Computed values

crystal; space group; system; functional; enthalpy relative to the P213 phase [meV/atom]
RuSi; Fm-3m, #225; at 4.5 GPa; r2SCAN; 748.4